crystal & symmetry & system & functional & remark & result \\
\hline
hexagonal Hf & P6$_{3}$/mmc & magnesium diffusion via vacancies, substituting for Hf, as a complex with a vacant Hf site & r2SCAN meta-GGA & this method missed its lab check on differences between solutes & Q with thermal equilibrium vacancies 3.50 eV; diffusion activation energy at constant vacancy concentration 0.98 eV \\
hexagonal MoC & P$\bar{6}$m2 & vanadium diffusion via vacancies, substitutional on the Mo site, paired with a Mo vacancy, chemical potentials limited by the elemental phases or spontaneous vacancy formation, competing compounds neglected & PBEsol on r2SCAN geometries & the same calculation in r2SCAN missed its lab check; diffusion in real samples may be far faster & diffusion activation energy at the equilibrium vacancy concentration under Mo-rich conditions 9.21 eV; diffusion activation energy at the equilibrium vacancy concentration under C-rich conditions 8.76 eV \\
tetragonal Al$_{3}$Ru$_{2}$ & I4/mmm & hafnium diffusion via vacancies, substitutional on the Al site, paired with an Al vacancy, chemical potentials limited by the elemental phases or spontaneous vacancy formation, competing compounds neglected & PBEsol on r2SCAN geometries & the same calculation in r2SCAN missed its lab check; a lower, disordered structure isn't counted; an upper bound; diffusion in real samples may be far faster & diffusion activation energy at the equilibrium vacancy concentration under Ru-rich conditions 3.38 eV; diffusion activation energy at the equilibrium vacancy concentration under Al-rich conditions 4.50 eV \\
cubic NbC & Fm$\bar{3}$m & germanium diffusion via vacancies, substitutional on the C site, paired with a C vacancy, chemical potentials limited by the elemental phases or spontaneous vacancy formation, competing compounds neglected & optB86b-vdW on r2SCAN geometries & the same calculation in r2SCAN missed its lab check; diffusion in real samples may be far faster & diffusion activation energy at the equilibrium vacancy concentration under Nb-rich conditions 3.26 eV; diffusion activation energy at the equilibrium vacancy concentration under C-rich conditions 3.39 eV \\
tetragonal Nb$_{4}$N$_{3}$ & I4/mmm & chromium diffusion via vacancies, substitutional on the Nb site, paired with a Nb vacancy, chemical potentials limited by the elemental phases or spontaneous vacancy formation, competing compounds neglected & r2SCAN meta-GGA & this method missed its lab check; diffusion in real samples may be far faster & diffusion activation energy at the equilibrium vacancy concentration under Nb-rich conditions 4.94 eV; diffusion activation energy at the equilibrium vacancy concentration under N-rich conditions 3.31 eV \\
trigonal Al$_{3}$Ni$_{2}$ & P$\bar{3}$m1 & chromium diffusion via vacancies, substitutional on the Al site, paired with an Al vacancy, chemical potentials limited by the elemental phases or spontaneous vacancy formation, competing compounds neglected & RPBE on r2SCAN geometries & the same calculation in r2SCAN missed its lab check; an upper bound; diffusion in real samples may be far faster & diffusion activation energy at the equilibrium vacancy concentration under Ni-rich conditions 2.36 eV; diffusion activation energy at the equilibrium vacancy concentration under Al-rich conditions 3.35 eV \\
orthorhombic RhSi & Pnma & tin diffusion via vacancies, Si-substitutional, in a pair with V_Si, axes chosen so that c > a > b, rich limits at Δμ$_{i}$ = 0 or zero vacancy formation energy, whichever is reached first, without other compounds & optB86b-vdW on r2SCAN geometries & the same calculation in r2SCAN missed its lab check; diffusion in real samples may be far faster & diffusion activation energy at the equilibrium vacancy concentration under Rh-rich conditions 2.57 eV; diffusion activation energy at the equilibrium vacancy concentration under Si-rich conditions 4.13 eV \\
HfB2 & P6/mmm & Zr migration by the vacancy mechanism, on Hf's site, paired with a vacancy of Hf, rich limits set by the pure elements or spontaneous vacancies, ignoring other compounds & RPBE on r2SCAN geometries & the same calculation in r2SCAN missed its lab check; may not be converged with the cell's size; diffusion in real samples may be far faster & diffusion activation energy at the equilibrium vacancy concentration under Hf-rich conditions 10.69 eV; diffusion activation energy at the equilibrium vacancy concentration under B-rich conditions 7.75 eV \\